Computed values

Compound	Symmetry	Case	Method	Remark	Result	observed
Ge2SeS	Pmc21	-	r²SCAN+rVV10	-	vibrational Helmholtz energy A_vib at 50 K 28 meV atom⁻¹; vibrational Helmholtz energy A_vib at 100 K 24 meV atom⁻¹; vibrational Helmholtz energy A_vib at 200 K 2 meV atom⁻¹; vibrational Helmholtz energy A_vib at 298 K -31 meV atom⁻¹; vibrational Helmholtz energy A_vib at 600 K -173 meV atom⁻¹; vibrational Helmholtz energy A_vib at 1000 K -422 meV atom⁻¹	-
AsAuO₄	I4̄, #82	-	r2SCAN meta-GGA	-	dominant Raman mode frequency 458 cm-1; area % of the strongest Raman peak 67; scattering efficiency of the strongest Raman-active phonon 1100 ×10⁻⁹ per cm per sr; Raman efficiency (total) 1700 ×10⁻⁹ per cm per sr; isotropic average of the electronic dielectric tensor 4.63	-
AlCu₂GaO₄	P3̄m1, #164	-	r2SCAN meta-GGA	-	wavenumber of the most intense infrared band 468 cm-1; band strength A of the most intense IR absorption 1919 km/mol; IR intensity summed over all modes 4762 km/mol; highest infrared-active longitudinal optical mode frequency 849 cm-1	-
ISSm	R3̄m, #166	-	r²SCAN+rVV10	-	NN Sm–S separation 2.74 Å; NN Sm–I separation 3.30 Å	-
In2Te5	I4/m	holes	r²SCAN + SOC	The undoped crystal's own electrons and holes change the coefficient by 10 μV/K or more up to 10¹⁸ per cm³ at 900 K, and the second set's often at heavier doping and lower temperature too. Those values hang on the gap, and on giving electrons and holes the same relaxation time. r2SCAN usually makes a gap too narrow. HSE06 gives these bands a gap of 1.45 eV	Seebeck coefficient S at room temperature and doping concentration 1e+18 cm⁻³ 598 μV/K; Seebeck coefficient S at room temperature and doping concentration 1e+19 cm⁻³ 401 μV/K; Seebeck coefficient S at room temperature and doping concentration 1e+20 cm⁻³ 212 μV/K; Seebeck coefficient S at room temperature and doping concentration 1e+21 cm⁻³ 57 μV/K	-
AsPdSr	P6₃/mmc, #194	-	r2SCAN meta-GGA	-	phonon energy ħω below which 50% of the resistivity ρ(77 K) arises 9.7 meV	-
Ge7Si25	P1	holes	r²SCAN + SOC	The undoped crystal's own electrons and holes change the coefficient by 10 μV/K or more up to 10¹⁹ per cm³ at 900 K, and the second set's often at heavier doping and lower temperature too. Those values hang on the gap, and on giving electrons and holes the same relaxation time. r2SCAN usually makes a gap too narrow. HSE06 gives these bands a gap of 1.04 eV	Seebeck coefficient S at T = 900 K and doping concentration 1e+18 cm⁻³ 172 μV/K; Seebeck coefficient S at T = 900 K and doping concentration 1e+19 cm⁻³ 420 μV/K; Seebeck coefficient S at T = 900 K and doping concentration 1e+20 cm⁻³ 250 μV/K; Seebeck coefficient S at T = 900 K and doping concentration 1e+21 cm⁻³ 84 μV/K	-
SiAsTe3	R-3	at 300 K	r²SCAN+rVV10	-	phonon frequency below which 50% of the heat is carried for a grain size of 100 nm 31 cm-1; phonon frequency below which 90% of the heat is carried for a grain size of 100 nm 71 cm-1	-
KYTe2	R-3m	electrons	r²SCAN + SOC	-	Seebeck coefficient S at room temperature and doping concentration 1e+18 cm⁻³ -537 μV/K; Seebeck coefficient S at room temperature and doping concentration 1e+19 cm⁻³ -340 μV/K; Seebeck coefficient S at room temperature and doping concentration 1e+20 cm⁻³ -158 μV/K; Seebeck coefficient S at room temperature and doping concentration 1e+21 cm⁻³ -45 μV/K	-
Cr₄GaMnS₈	F4̄3m, #216	evaluated at temperature T = 300 K	r2SCAN meta-GGA	-	phonon frequency below which 50% of the heat is carried for a grain size of 100 nm 77 cm-1; phonon frequency below which 90% of the heat is carried for a grain size of 100 nm 191 cm-1	-
Y3Ni6Ga2	Im-3m	-	r2SCAN meta-GGA	-	electron–phonon coupling constant λ 0.40; share of the total EPC constant due to the three lowest-frequency phonon branches 6 %; superconducting transition temperature 0.31 K; anisotropic Tc 0.42 K; Tc^McMillan 0.34 K; Allen–Dynes Tc 0.35 K	-
CASN	P2₁, #4	evaluated at temperature T = 600 K	r2SCAN meta-GGA	-	intragranular κ_lat along the a axis (grain size 100 nm) 5.2 W/mK; lattice thermal conductivity along the b axis within a single 100 nm grain 6.7 W/mK; grain-interior phonon thermal conductivity parallel to c at 100 nm grain size 5.9 W/mK	-
AsSiTa	P4/nmm, #129	-	PBEsol + SOC	-	unscreened plasma energy ħω_pl 2.2 eV; root-mean-square Fermi velocity 0.34 ×10⁶ m/s; sum of the spin-up and spin-down DOS at the Fermi energy 0.24 per eV per atom; electron–phonon coupling constant λ 0.23; transport EPC parameter 0.25; median phonon energy weighted by α_tr²F(ω)/ω 21 meV	-
KBe2(BO3)F2	R32	at 300 K	r2SCAN meta-GGA	-	κph 3.2 W/mK; κL (isotopically pure) 3.2 W/mK; κL at 100 nm grain size 3.0 W/mK; lattice thermal diffusivity (D_lat) 1.5 mm²/s; CV per unit volume 2.21 MJ/(m³ K); heat-capacity-weighted anharmonic phonon linewidth as a percentage of frequency 5.1	thermal conductivity = 2.5 W/(m K) (single crystal)
Mg2Ga2Se5	P-3m1	-	HSE06 + SOC	-	S (undoped, 900 K) -578 μV/K	-
cubic antiperovskite AsMg₃N	-	-	r2SCAN meta-GGA	-	static k value 30.5	-